Simulation summary

Crystal  System  Method  Remark  Result
a-InGaZnO4 (cooling rate 270 K/ps)  Zn atom (bonded to 4 O; 3.55 Å from the defect) at an O vacancy (charge +2; the missing O was bonded to 1 In and 2 Zn; nearest metals Zn at 2.6 Å, Zn at 2.7 Å, In at 3.1 Å, Zn at 3.5 Å and Ga at 3.6 Å)  LAK on r2SCAN geometries  such values missed their lab check; a learned potential made the glass; includes a lasting rearrangement of the glass  ⁶⁷Zn NMR quadrupolar coupling parameter C_Q 24.6 MHz
amorphous In-Ga-Zn oxide (In:Ga:Zn = 1:1:4)  Zn atom (bonded to 5 O; 3.95 Å from the defect) at an O vacancy holding two H (charge 0; as two H on metals; the missing O was bonded to 1 Ga and 2 Zn; nearest metals Zn at 1.8 Å, Zn at 1.9 Å, Ga at 2.4 Å, Zn at 3.3 Å and Ga at 3.3 Å)  r²SCAN  such values missed their lab check; a learned potential made the glass  ⁶⁷Zn NMR quadrupolar coupling parameter C_Q 16.9 MHz; asymmetry parameter of the nuclear quadrupole interaction 0.27
amorphous Ga-Zn mixed oxide with a molar Ga-to-Zn ratio of 1:2  Zn atom (bonded to 4 O at 1.94 to 1.99 Å), quenched structure 1, no defects  r²SCAN  such values missed their lab check; a learned potential made the glass  ⁶⁷Zn NMR quadrupolar coupling parameter C_Q -12.3 MHz; asymmetry parameter of the nuclear quadrupole interaction 0.55
amorphous mixed oxide of indium, gallium and zinc in the atomic proportions 4:2:3  Zn atom (bonded to 4 O at 1.87 to 2.03 Å), quenched structure 3, no defects  r2SCAN with semicore states  such values missed their lab check; a learned potential made the glass  ⁶⁷Zn NMR quadrupolar coupling parameter C_Q -18.0 MHz
amorphous In-Zn mixed oxide with a molar In-to-Zn ratio of 1:1  Zn atom (with a share of the trapped electrons; neighbours O at 1.95 and 1.96 Å; nearest metal Zn at 2.59 Å; 1.35 Å from the defect) at an O vacancy (charge 0; the missing O was bonded to 1 In and 3 Zn; nearest metals Zn at 1.4 Å, Zn at 1.8 Å, Zn at 1.9 Å, In at 2.3 Å and Zn at 3.0 Å)  r²SCAN  such values missed their lab check; a learned potential made the glass  ⁶⁷Zn NMR quadrupolar coupling parameter C_Q 40.9 MHz; asymmetry parameter of the nuclear quadrupole interaction 0.16
amorphous mixed oxide of indium, gallium and zinc in the atomic proportions 5:1:6  Zn atom (bonded to 4 O; 2.89 Å from the defect) at an O vacancy holding one H (charge -1; as H on metal; the missing O was bonded to 3 In; nearest metals In at 1.9 Å, In at 2.2 Å, In at 2.4 Å, In at 2.5 Å and Ga at 3.6 Å)  r²SCAN  such values missed their lab check; a learned potential made the glass; it may ionize in a larger cell; metals trap two of the electrons, and in HSE06 such forms are almost never as stable as charge +1; includes a lasting rearrangement of the glass  ⁶⁷Zn NMR quadrupolar coupling parameter C_Q -10.3 MHz; asymmetry parameter of the nuclear quadrupole interaction 0.28
amorphous In-Ga-Zn oxide (In:Ga:Zn = 1:3:6)  Zn atom (bonded to 4 O; to 5 O without the defect; 3.15 Å from the defect) at interstitial H (charge -1; as a hydroxyl; nearest metals Zn at 2.5 Å, Zn at 2.6 Å, Zn at 2.7 Å, Ga at 2.8 Å and Ga at 2.8 Å)  LAK on r2SCAN geometries  such values missed their lab check; a learned potential made the glass; metals trap two of the electrons, and in HSE06 such forms are almost never as stable as charge +1  ⁶⁷Zn NMR quadrupolar coupling parameter C_Q -16.3 MHz
amorphous In-Zn oxide (In:Zn = 1:3)  Zn atom (bonded to 4 O; 3.23 Å from the defect) at an O vacancy (charge 0; the missing O was bonded to 2 In and 2 Zn; nearest metals In at 1.7 Å, Zn at 2.3 Å, In at 2.5 Å, Zn at 2.6 Å and Zn at 3.1 Å)  r²SCAN  such values missed their lab check; a learned potential made the glass; it may ionize in a larger cell; includes a lasting rearrangement of the glass  ⁶⁷Zn NMR quadrupolar coupling parameter C_Q 23.1 MHz; asymmetry parameter of the nuclear quadrupole interaction 0.56
amorphous In-Zn mixed oxide with a molar In-to-Zn ratio of 1:5  Zn atom (with a share of the trapped electrons; neighbours O at 1.91, 2.02 and 2.07 Å; nearest metal Zn at 2.58 Å; 1.79 Å from the defect) at an O vacancy (charge 0; the missing O was bonded to 1 In and 3 Zn; nearest metals Zn at 1.7 Å, Zn at 1.8 Å, Zn at 2.1 Å, In at 2.2 Å and Zn at 2.9 Å)  LAK on r2SCAN geometries  such values missed their lab check; a learned potential made the glass; it may ionize in a larger cell  ⁶⁷Zn NMR quadrupolar coupling parameter C_Q -16.9 MHz; asymmetry parameter of the nuclear quadrupole interaction 0.60
amorphous mixed oxide of indium, gallium and zinc in the atomic proportions 3:1:2  Zn atom (bonded to 4 O at 1.94 to 1.99 Å), quenched structure 3, no defects  r2SCAN with semicore states  such values missed their lab check; a learned potential made the glass  ⁶⁷Zn NMR quadrupolar coupling parameter C_Q -8.4 MHz
amorphous mixed oxide of indium, gallium and zinc in the atomic proportions 5:1:3  Zn atom (bonded to 4 O at 1.93 to 2.06 Å), quenched structure 3, no defects  HSE06 on r2SCAN geometries  such values missed their lab check; a learned potential made the glass  ⁶⁷Zn NMR quadrupolar coupling parameter C_Q 10.5 MHz
amorphous mixed oxide of indium, gallium and zinc in the atomic proportions 2:1:1  Zn atom (bonded to 4 O; 3.92 Å from the defect) at interstitial H (charge -1; as H on metal; nearest metals Ga at 1.6 Å, In at 2.1 Å, Ga at 2.9 Å, Ga at 3.3 Å and Ga at 3.7 Å)  HSE06 on r2SCAN geometries  such values missed their lab check; a learned potential made the glass; usually not the lowest form at this charge; includes a lasting rearrangement of the glass  ⁶⁷Zn NMR quadrupolar coupling parameter C_Q 20.6 MHz
amorphous Ga-Zn oxide (Ga:Zn = 1:5)  Zn atom (bonded to 4 O; 2.50 Å from the defect) at interstitial H (charge -1; as a hydroxyl; nearest metals Zn at 2.5 Å, Zn at 2.6 Å, Zn at 2.7 Å, Zn at 3.0 Å and Zn at 3.0 Å)  LAK on r2SCAN geometries  such values missed their lab check; a learned potential made the glass; it may ionize in a larger cell; metals trap two of the electrons, and in HSE06 such forms are almost never as stable as charge +1; the sign means little, as η is near 1  ⁶⁷Zn NMR quadrupolar coupling parameter C_Q -31.5 MHz
amorphous Ga-Zn oxide (Ga:Zn = 1:1)  Zn atom (bonded to 5 O; 2.75 Å from the defect) at an O vacancy holding one H (charge -1; as H on metal; the missing O was bonded to 3 Ga; nearest metals Ga at 1.8 Å, Ga at 1.9 Å, Ga at 2.3 Å, Zn at 3.1 Å and Zn at 3.2 Å)  r²SCAN  such values missed their lab check; a learned potential made the glass; metals trap two of the electrons, and in HSE06 such forms are almost never as stable as charge +1  ⁶⁷Zn NMR quadrupolar coupling parameter C_Q 13.2 MHz; asymmetry parameter of the nuclear quadrupole interaction 0.57
amorphous In-Zn mixed oxide with a molar In-to-Zn ratio of 1:2  Zn atom (bonded to 4 O; to 5 O without the defect; 3.96 Å from the defect) at an O vacancy holding one H (charge +1; as H on metal; the missing O was bonded to 1 In and 3 Zn; nearest metals Zn at 1.6 Å, Zn at 2.3 Å, In at 2.3 Å, Zn at 2.9 Å and Zn at 3.6 Å)  HSE06 on r2SCAN geometries  such values missed their lab check; a learned potential made the glass; includes a lasting rearrangement of the glass  ⁶⁷Zn NMR quadrupolar coupling parameter C_Q 16.9 MHz
amorphous mixed oxide of indium, gallium and zinc in the atomic proportions 2:2:1  Zn atom (bonded to 4 O; 3.14 Å from the defect) at interstitial H (charge +1; as a hydroxyl; nearest metals In at 2.6 Å, In at 2.8 Å, In at 2.9 Å, In at 3.0 Å and Ga at 3.1 Å)  LAK on r2SCAN geometries  such values missed their lab check; a learned potential made the glass  ⁶⁷Zn NMR quadrupolar coupling parameter C_Q 25.7 MHz
amorphous mixed oxide of indium, gallium and zinc in the atomic proportions 1:3:2  Zn atom (bonded to 4 O; 2.75 Å from the defect) at interstitial H (charge +1; as a hydroxyl; nearest metals Ga at 2.3 Å, Zn at 2.4 Å, Zn at 2.7 Å, Zn at 2.7 Å and Ga at 3.2 Å)  r²SCAN  such values missed their lab check; a learned potential made the glass  ⁶⁷Zn NMR quadrupolar coupling parameter C_Q 45.2 MHz; asymmetry parameter of the nuclear quadrupole interaction 0.67
amorphous In-Ga-Zn oxide (In:Ga:Zn = 10:1:1)  Zn atom (bonded to 4 O; 2.52 Å from the defect) at interstitial H (charge -1; as a hydroxyl; nearest metals Zn at 2.5 Å, In at 2.6 Å, In at 2.6 Å, In at 3.0 Å and In at 3.3 Å)  r²SCAN  such values missed their lab check; a learned potential made the glass; it may ionize in a larger cell; metals trap two of the electrons, and in HSE06 such forms are almost never as stable as charge +1  ⁶⁷Zn NMR quadrupolar coupling parameter C_Q 35.4 MHz; asymmetry parameter of the nuclear quadrupole interaction 0.77
amorphous Ga-Zn mixed oxide with a molar Ga-to-Zn ratio of 2:1  Zn atom (neighbours O at 1.96, 2.00, 2.06, 2.11 and 2.17 Å; nearest metal Ga at 2.75 Å; 3.37 Å from the defect) at an O vacancy (charge +2; the missing O was bonded to 3 Ga; nearest metals Ga at 2.4 Å, Ga at 2.5 Å, Ga at 2.6 Å, Ga at 2.8 Å and Zn at 3.0 Å)  LAK on r2SCAN geometries  such values missed their lab check; a learned potential made the glass; includes a lasting rearrangement of the glass  ⁶⁷Zn NMR quadrupolar coupling parameter C_Q 25.4 MHz; asymmetry parameter of the nuclear quadrupole interaction 0.45
amorphous mixed oxide of indium, gallium and zinc in the atomic proportions 3:1:1  Zn atom (bonded to 5 O; 3.83 Å from the defect) at interstitial H (charge -1; as a hydroxyl; nearest metals In at 2.5 Å, Zn at 2.7 Å, In at 2.7 Å, In at 2.8 Å and In at 3.1 Å)  r²SCAN  such values missed their lab check; a learned potential made the glass; it may ionize in a larger cell; metals trap two of the electrons, and in HSE06 such forms are almost never as stable as charge +1; includes a lasting rearrangement of the glass  ⁶⁷Zn NMR quadrupolar coupling parameter C_Q 28.3 MHz; asymmetry parameter of the nuclear quadrupole interaction 0.85
amorphous In-Zn oxide (In:Zn = 2:1)  Zn atom (bonded to 4 O at 1.91 to 2.07 Å), defect-free, quenched sample 2  LAK on r2SCAN geometries  such values missed their lab check; a learned potential made the glass; the sign means little, as η is near 1  ⁶⁷Zn NMR quadrupolar coupling parameter C_Q -27.6 MHz
amorphous In-Ga-Zn oxide (In:Ga:Zn = 1:1:2)  Zn atom (bonded to 4 O; 2.87 Å from the defect) at an O vacancy holding one H (charge +1; as H on metal; the missing O was bonded to 1 In, 1 Ga and 2 Zn; nearest metals Zn at 1.6 Å, In at 2.0 Å, Ga at 2.5 Å, Zn at 3.1 Å and Zn at 3.3 Å)  HSE06 on r2SCAN geometries  such values missed their lab check; a learned potential made the glass; includes a lasting rearrangement of the glass  ⁶⁷Zn NMR quadrupolar coupling parameter C_Q -36.5 MHz